{"compound": "CeBr4", "space_group": "C2/m", "method": "r2SCAN+rVV10", "exfoliation energy per unit area [meV/Å²]": 10.8, "energy per atom required to isolate a layer from the bulk [meV per atom]": 53, "IE (monolayer) [eV]": 7.64, "E_vac − E_CBM (monolayer) [eV]": 6.42}
{"compound": "tetragonal LaBiOS₂", "space_group": "P4/nmm", "method": "r2SCAN+rVV10", "exfoliation energy per unit area [meV/Å²]": 35.6, "energy per atom required to isolate a layer from the bulk [meV per atom]": 58, "IE (monolayer) [eV]": 5.31, "E_vac − E_CBM (monolayer) [eV]": 4.17}
{"compound": "orthorhombic Mg₂SnBi", "space_group": "Cmcm", "method": "r2SCAN+rVV10", "exfoliation energy per unit area [meV/Å²]": 44.1, "energy per atom required to isolate a layer from the bulk [meV per atom]": 81, "N(E_F) of the monolayer [per eV per atom]": 0.35, "work function W of the 2D sheet [eV]": 4.58, "layer thickness between outermost atomic planes [Å]": 11.97}
{"compound": "TlCaSCl", "space_group": "R3m", "method": "r2SCAN+rVV10", "exfoliation energy per unit area [meV/Å²]": 20.8, "energy per atom required to isolate a layer from the bulk [meV per atom]": 74, "rigid-layer exfoliation energy [meV/Å²]": 26.4, "vacuum potential jump across the isolated layer [eV]": 1.82}
{"compound": "MnNb2Te6", "space_group": "C2/m", "method": "r2SCAN+rVV10", "exfoliation energy per unit area [meV/Å²]": 24.9, "energy per atom required to isolate a layer from the bulk [meV per atom]": 102, "N(E_F) of the monolayer [per eV per atom]": 0.28, "work function W of the 2D sheet [eV]": 4.98, "net moment μ_net of the free-standing layer [μB per formula unit]": 0.43}
{"compound": "NbTe5", "space_group": "Cmcm", "method": "r2SCAN+rVV10", "exfoliation energy per unit area [meV/Å²]": 17.3, "energy per atom required to isolate a layer from the bulk [meV per atom]": 77, "N(E_F) of the monolayer [per eV per atom]": 0.36, "work function W of the 2D sheet [eV]": 4.45, "layer thickness between outermost atomic planes [Å]": 5.10}
{"compound": "AgPtCl6", "space_group": "C2/c", "method": "r2SCAN+rVV10", "exfoliation energy per unit area [meV/Å²]": 13.6, "energy per atom required to isolate a layer from the bulk [meV per atom]": 58, "IE (monolayer) [eV]": 7.31, "E_vac − E_CBM (monolayer) [eV]": 6.90}
{"compound": "monoclinic PaOBr", "space_group": "C2/m", "method": "r2SCAN+rVV10", "exfoliation energy per unit area [meV/Å²]": 15.7, "energy per atom required to isolate a layer from the bulk [meV per atom]": 35, "IE (monolayer) [eV]": 4.10}
{"compound": "monoclinic FeSi₂O₆", "space_group": "C2/c", "method": "r2SCAN+U+rVV10", "exfoliation energy per unit area [meV/Å²]": 14.4, "energy per atom required to isolate a layer from the bulk [meV per atom]": 19, "IE (monolayer) [eV]": 8.39, "E_vac − E_CBM (monolayer) [eV]": 6.76}
{"compound": "NiVTe4", "space_group": "C2/m", "method": "r2SCAN+rVV10", "exfoliation energy per unit area [meV/Å²]": 26.7, "energy per atom required to isolate a layer from the bulk [meV per atom]": 112, "rigid-layer exfoliation energy [meV/Å²]": 32.6, "exfoliation energy E_exf referenced to a more stable stacking sequence [meV/Å²]": 28.6, "N(E_F) of the monolayer [per eV per atom]": 0.53}
{"compound": "rhombohedral AlSbO₃", "space_group": "R3̄", "method": "r2SCAN+rVV10", "exfoliation energy per unit area [meV/Å²]": 15.3, "energy per atom required to isolate a layer from the bulk [meV per atom]": 31, "IE (monolayer) [eV]": 5.65}
{"compound": "orthorhombic Zn₂(TeO₃)Br₂", "space_group": "Pccn", "method": "r2SCAN+rVV10", "exfoliation energy per unit area [meV/Å²]": 18.5, "energy per atom required to isolate a layer from the bulk [meV per atom]": 46, "IE (monolayer) [eV]": 7.43, "E_vac − E_CBM (monolayer) [eV]": 3.62}
{"compound": "orthorhombic NiTiTe₂", "space_group": "Pmna", "method": "r2SCAN+rVV10", "exfoliation energy per unit area [meV/Å²]": 22.6, "energy per atom required to isolate a layer from the bulk [meV per atom]": 70, "N(E_F) of the monolayer [per eV per atom]": 0.19, "energy overlap between the valence and conduction bands of a single layer [eV]": 0.36, "work function W of the 2D sheet [eV]": 4.72}
{"compound": "orthorhombic InSbSe₃", "space_group": "Cmc2₁", "method": "r2SCAN+rVV10", "exfoliation energy per unit area [meV/Å²]": 17.0, "energy per atom required to isolate a layer from the bulk [meV per atom]": 46, "exfoliation energy E_exf referenced to a more stable stacking sequence [meV/Å²]": 18.0}
{"compound": "monoclinic AsP₃", "space_group": "Pm", "method": "r2SCAN+rVV10", "exfoliation energy per unit area [meV/Å²]": 23.5, "energy per atom required to isolate a layer from the bulk [meV per atom]": 91, "exfoliation energy E_exf referenced to a more stable stacking sequence [meV/Å²]": 25.7, "vacuum potential jump across the isolated layer [eV]": 0.30, "layer thickness between outermost atomic planes [Å]": 2.22}
{"compound": "monoclinic C₂H₆BaN₄O₅", "space_group": "P2₁/c", "method": "r2SCAN+rVV10", "exfoliation energy per unit area [meV/Å²]": 33.9, "energy per atom required to isolate a layer from the bulk [meV per atom]": 54, "rigid-layer exfoliation energy [meV/Å²]": 51.1, "IE (monolayer) [eV]": 6.32}